DFT results

## ScMgZn4 (P6/mmm, No. 191)
r2SCAN results
reflectivity (450 nm): 53 %
reflectivity (550 nm): 49 %
reflectivity (633 nm): 55 %
reflectivity (650 nm): 54 %

## NdAuSb2 (P4/nmm, No. 129)
r2SCAN+rVV10 results
reflectivity (450 nm): 56 %
reflectivity (550 nm): 55 %
reflectivity (633 nm): 53 %
reflectivity (650 nm): 52 %

## Y8AsP3S4 (R-3m, No. 166)
r2SCAN results
reflectivity (450 nm): 23 %
reflectivity (550 nm): 15 %
reflectivity (633 nm): 3 %
reflectivity (650 nm): 4 %

## TbNi2P2 (I4/mmm)
r2SCAN results
reflectivity (450 nm): 43 %
reflectivity (550 nm): 43 %
reflectivity (633 nm): 46 %
reflectivity (650 nm): 47 %

## Cu2TeS (R3m, No. 160)
r2SCAN results
reflectivity (450 nm): 22 %
reflectivity (550 nm): 54 %
reflectivity (633 nm): 74 %
reflectivity (650 nm): 75 %

## Pd5AlSn (P4/mmm, No. 123)
r2SCAN results
reflectivity (450 nm): 55 %
reflectivity (550 nm): 58 %
reflectivity (633 nm): 62 %
reflectivity (650 nm): 63 %

## PtAu3In2 (C2/m)
r2SCAN results
reflectivity (450 nm): 62 %
reflectivity (550 nm): 70 %
reflectivity (633 nm): 77 %
reflectivity (650 nm): 77 %

## Pd4PtZn5 (P4/mmm, No. 123)
r2SCAN results
reflectivity (450 nm): 49 %
reflectivity (550 nm): 56 %
reflectivity (633 nm): 61 %
reflectivity (650 nm): 62 %

## Zr4GaGe7 (I-4m2, No. 119)
r2SCAN results
reflectivity (450 nm): 56 %
reflectivity (550 nm): 57 %
reflectivity (633 nm): 56 %
reflectivity (650 nm): 56 %

## Ba2Rh2SnSi (P4mm)
r2SCAN+rVV10 results
reflectivity (450 nm): 38 %
reflectivity (550 nm): 36 %
reflectivity (633 nm): 45 %
reflectivity (650 nm): 45 %

## Mg4Pt3Au (P4/mmm, No. 123)
r2SCAN results
reflectivity (450 nm): 67 %
reflectivity (550 nm): 69 %
reflectivity (633 nm): 70 %
reflectivity (650 nm): 70 %

## Pd3AgS (Pma2)
r2SCAN results
reflectivity (450 nm): 41 %
reflectivity (550 nm): 43 %
reflectivity (633 nm): 45 %
reflectivity (650 nm): 46 %

## VWMo (Amm2, No. 38)
r2SCAN results
reflectivity (450 nm): 56 %
reflectivity (550 nm): 57 %
reflectivity (633 nm): 59 %
reflectivity (650 nm): 60 %

## Y3Sc (Pmm2)
r2SCAN results
reflectivity (450 nm): 58 %
reflectivity (550 nm): 53 %
reflectivity (633 nm): 54 %
reflectivity (650 nm): 53 %

## HfTi2Nb2 (P21/m, No. 11)
r2SCAN results
reflectivity (450 nm): 52 %
reflectivity (550 nm): 56 %
reflectivity (633 nm): 63 %
reflectivity (650 nm): 64 %

## La3Pt2Au4 (C2/m, No. 12)
r2SCAN results
reflectivity (450 nm): 43 %
reflectivity (550 nm): 38 %
reflectivity (633 nm): 43 %
reflectivity (650 nm): 45 %

## Zr5Pb3Se (P63/mcm, No. 193)
r2SCAN results
reflectivity (450 nm): 46 %
reflectivity (550 nm): 44 %
reflectivity (633 nm): 48 %
reflectivity (650 nm): 48 %

## Pd3Au2In2 (C2/m, No. 12)
r2SCAN results
reflectivity (450 nm): 48 %
reflectivity (550 nm): 53 %
reflectivity (633 nm): 61 %
reflectivity (650 nm): 63 %

## Y8Se3S4 (C2/m)
r2SCAN results
reflectivity (450 nm): 38 %
reflectivity (550 nm): 55 %
reflectivity (633 nm): 64 %
reflectivity (650 nm): 66 %

## AgZn4Ga (C2/c, No. 15)
r2SCAN results
reflectivity (450 nm): 82 %
reflectivity (550 nm): 81 %
reflectivity (633 nm): 80 %
reflectivity (650 nm): 80 %

## PbSe3 (Pnma)
r2SCAN+rVV10 results
reflectivity (450 nm): 39 %
reflectivity (550 nm): 37 %
reflectivity (633 nm): 38 %
reflectivity (650 nm): 38 %

## Pt5Cu2Sn (Pbam, No. 55)
r2SCAN results
reflectivity (450 nm): 58 %
reflectivity (550 nm): 65 %
reflectivity (633 nm): 68 %
reflectivity (650 nm): 68 %

## PtAu3Ga2 (Cmc21)
r2SCAN results
reflectivity (450 nm): 61 %
reflectivity (550 nm): 64 %
reflectivity (633 nm): 64 %
reflectivity (650 nm): 64 %

## Ba2Sr (I4/mmm)
r2SCAN results
reflectivity (450 nm): 50 %
reflectivity (550 nm): 52 %
reflectivity (633 nm): 58 %
reflectivity (650 nm): 57 %

## SrNiIrAs2 (I-4m2, No. 119)
r2SCAN results
reflectivity (450 nm): 35 %
reflectivity (550 nm): 37 %
reflectivity (633 nm): 48 %
reflectivity (650 nm): 49 %

## Y5BiTe5 (C2/m)
r2SCAN+rVV10 results
reflectivity (450 nm): 32 %
reflectivity (550 nm): 27 %
reflectivity (633 nm): 24 %
reflectivity (650 nm): 23 %

## Y2ZnSe (Cmcm, No. 63)
r2SCAN results
reflectivity (450 nm): 25 %
reflectivity (550 nm): 44 %
reflectivity (633 nm): 56 %
reflectivity (650 nm): 57 %

## La3Co2In3 (C2/m, No. 12)
r2SCAN results
reflectivity (450 nm): 53 %
reflectivity (550 nm): 53 %
reflectivity (633 nm): 53 %
reflectivity (650 nm): 53 %

## NbRhAs2 (Pnma, No. 62)
r2SCAN results
reflectivity (450 nm): 47 %
reflectivity (550 nm): 48 %
reflectivity (633 nm): 47 %
reflectivity (650 nm): 47 %

## VMn2Zn (P4/mmm, No. 123)
r2SCAN results
reflectivity (450 nm): 54 %
reflectivity (550 nm): 51 %
reflectivity (633 nm): 49 %
reflectivity (650 nm): 49 %

## TiFeRh4Zn2 (P4/mmm, No. 123)
r2SCAN results
reflectivity (450 nm): 59 %
reflectivity (550 nm): 56 %
reflectivity (633 nm): 55 %
reflectivity (650 nm): 56 %

## Ca5Pd2Pt (I4/mcm, No. 140)
r2SCAN results
reflectivity (450 nm): 44 %
reflectivity (550 nm): 52 %
reflectivity (633 nm): 60 %
reflectivity (650 nm): 59 %